DFT results

| Compound | Symmetry | Case | Theory | Work function [eV] |
|---|---|---|---|---|
| cobalt germanide CoGe | P21/c, no. 14 | (10-2) slab | r²SCAN | 4.7 |
| YScO2 | R-3m | (01-18) surface | r²SCAN | 2.4 |
| Mo4CH2 | Pbam | (101) surface | GGA-PBEsol | 4.3 |
| scandium platinum silicide Sc4PtSi4 | C2/m, no. 12 | (114) slab | r²SCAN | 4.2 |
| Fe6SiB | P21/m, no. 11 | (011) slab | r²SCAN | 4.3 |
| CaMn4C4 | I4/m | (110) surface | r²SCAN | 1.4 |
| Cs2MgAu4 intermetallic | Pnma, no. 62 | (102) slab | r²SCAN | 2.4 |
| Th2C2Sb | C2/c, no. 15 | (31-1) slab | r²SCAN | 3.1 |
| Th2Fe9Si | P3m1 | (11-20) surface | r²SCAN | 3.8 |
| V2Cr2C3 | R-3m | (10-14) surface | r²SCAN | 4.0 |
| Co2Pd intermetallic | P-3m1, no. 164 | (01-11) slab | r²SCAN | 4.8 |
| Ti2VGa intermetallic | Cmcm, no. 63 | (010) slab | r²SCAN | 4.7 |